DFT results

Formula  Space group  Case  Functional  Remark  Result
amorphous InGaZnO4 (cooled at 3 K/ps)  -  O atom (bonded to 3 Ga and 1 Zn; 3.68 Å from the defect) at interstitial H (charge +1; as a hydroxyl; nearest metals Ga at 2.3 Å, Ga at 2.4 Å, In at 2.6 Å, Ga at 3.0 Å and Ga at 3.0 Å)  r2SCAN meta-GGA  such values missed their lab check; a learned potential made the glass  NQCC C_Q for ¹⁷O -3.41 MHz; EFG tensor asymmetry 0.82
the gas-phase dissociative ionization e⁻ + C4H2 → CHCCC⁺ + H + 2 e⁻  -  parent molecule: butadiyne  PBE0-D3(BJ)//ωB97X-D3(BJ)  -  thermochemical threshold Eth(0 K) 15.40 eV
ZrCl4 adsorbed on bare β-Si3N4(0001)  -  coverage 0.67 per nm², intact  r²SCAN+rVV10  the surface is metastable, as it has a lower form  surface deformation energy 3.09 eV; adsorbate preparation energy 4.51 eV; interaction energy of the deformed adsorbate and surface -13.48 eV; nonlocal correlation contribution to the adsorption energy (dispersion) -0.65 eV; ZPE change on adsorption 0.07 eV; highest harmonic ν̃ of the adsorbate 538 cm⁻¹
Si30C10O55H30 supercell representing OSG (SiCOH) with 1 terminal methyl per 3 Si  -  one NH3 molecule, at the limiting aperture of a single model cell, centered 2.13 Å from the closest atom of the undeformed glass, with a nearest contact of 1.85 Å from diffusant H to network O  PBE0-D3(BJ) on r²SCAN+rVV10 geometries  not checked against measurements; the glass is a bond-switching model; what the saddle joins is unconfirmed; a lower path may be missing; the top is approximate, as no saddle converged  percolation barrier for permeation through the glass, measured from the free gas 0.13 eV; energy barrier for diffusion along the easiest path through the glass (highest point minus lowest-energy site) 0.57 eV
bare GaAs(110)  -  Si atom (in C3H9Si; bonded to 3 C, and to As of the surface) of the adsorbed product of the step SiMe3(NMe2) → SiMe3* + NMe2*, coverage 0.74 per nm²  r²SCAN on r²SCAN+rVV10 geometries  the product may have lower forms  Bader atomic charge q(Si) in the electronic ground state 2.56 e; Bader charge on core-ionised Si, counting the hole's positive charge 1.39 e; screening electrons gained by the adsorbate with the core hole (Bader count, which overstates charge transfer) 0.84
the gas-phase protolysis NbF5 + N2H4 → Nb(NH2NH)F4 + HF  -  -  PBE0-D3(BJ)//ωB97X-D3(BJ)  the same calculation in ωB97M-V missed its lab check on transition metals' reaction enthalpies  ΔH of reaction at 298 K 12.3 kJ mol⁻¹
W(CO)6 adsorbate on the clean (110) surface of tungsten  -  molecularly adsorbed at 0.88 per nm²  rev-vdW-DF2  the same calculation in r2SCAN+rVV10 missed its lab check; partly dissociated, with a bond stretched by over 18%; at best metastable, as a reacted form is lower in r2SCAN+rVV10  E_ads (negative for stable adsorption) -4.84 eV
WSi2  I4/mmm  Ag substitutional on Si (AgSi)  r2SCAN meta-GGA  -  net Bader charge of silver -0.42 e; local magnetic moment on Ag 0.0 μ_B; relaxation volume 6.7 Å3; closest Ag-Si contact 2.57 Å; closest Ag-W contact 2.70 Å
bulk GaN (P63mc) in which germanium occupies 2.78% of the gallium positions (impurity density 1.2×10²¹ cm⁻³)  -  periodically doped with neutral impurities, r2SCAN cell parameters from before doping, excluding SOC  TASK on r²SCAN geometries  not checked against measurements  EF − E_CBM 1.320 eV
H-passivated Si(111) (one H per top Si atom) in which 0.9 H/nm² have been swapped for F  -  in-plane supercell area: 1.15 nm2  r²SCAN+rVV10  -  number of back bonds broken in the simulation cell 0.0
gas-phase reaction MoH2Cp2 + Si(OH)(NH2)3 → MoH(OSi(NH2)3)Cp2 + H2  -  second reactant: a molecular model of a silanol on nitride; surface modeled: silicon nitride  r²SCAN-D4//ωB97X-D3(BJ)  not checked against measurements  ΔH‡(298 K) relative to separated reactants on the singlet surface 183.4 kJ mol⁻¹
amorphous mixed oxide of indium, gallium and zinc in the atomic proportions 10:1:1  -  In atom (bonded to 5 O; 3.96 Å from the defect) at an O vacancy holding one H (charge +1; as H on metal; the missing O was bonded to 3 In; nearest metals In at 2.0 Å, In at 2.3 Å, In at 2.4 Å, In at 3.1 Å and In at 3.6 Å)  r2SCAN meta-GGA  such values missed their lab check, which had only other elements; a learned potential made the glass  nuclear quadrupole interaction constant C_Q(¹¹⁵In) 101 MHz; EFG tensor asymmetry 0.45